{"formula": "free-standing (001) slab of polar orthorhombic (Pca21) Hf0.5Zr0.5O2 with 6 cation layers", "case": "polar axis c, Hf and Zr in alternate planes, 1×2 cell, with 2 × (OH⁻ added on the positive face and H⁺ added on the negative face), doped with 1 Sr for Hf and 1 O vacancy per 53 Å² cell, dopants in the middle layers", "xc": "one-shot HSE06 on r2SCAN+rVV10 orbitals and geometries", "remark": "not checked against measurements; the doped film is only metastable", "dissolution energy of rocksalt SrO with displaced host cations forming monoclinic HfO2 [eV per Sr]": -0.192}